Calculated properties

LDA run on InAu2Ag2La [Imm2] (remark: doubtful: it includes the strain energy of another functional's geometry) finished: energy of mixing from LaAg4In and LaAu4In in the F-43m structure = -27.71 meV/atom
LDA run on InAu3AgLa [R3m] (remark: doubtful: it includes the strain energy of another functional's geometry) finished: energy of mixing from LaAg4In and LaAu4In in the F-43m structure = -20.91 meV/atom